Simulation summary

Formula, Space group, Case, Method, Result
Ba₄CoTaO₈, Cmmm, "barium-site cesium (site 2 of 2), 1 out of 12", PBEsol+DMFT, largest screened d-shell local moment in the paramagnetic phase 3.661 Bohr magnetons; instantaneous d-shell moment (maximum over sites) 3.701 Bohr magnetons
Al2SeSTe, Cc, -, PET-OMAD-S+D3(BJ) (machine-learned potential), Voigt–Reuss–Hill shear modulus 22.01 GPa; Hill-averaged Young's modulus 52.99 GPa; highest Γ-point phonon frequency of the simulation cell 465.6 1/cm; excess enthalpy over a mechanical mixture of I41md Al₂Se₂Te and I41md Al₂S₂Te -0.268 meV per atom; VRH Poisson's ratio 0.204; longitudinal sound speed in the polycrystalline material 3.882 km s⁻¹